rhombohedral NiCu3Al3 in No. 160 by DFT (r2SCAN) => lattice constant a 2.699 Å, lattice constant c 42.31 Å, density 6.164 g/cm³, mean distance to the nearest neighbour 2.523 Å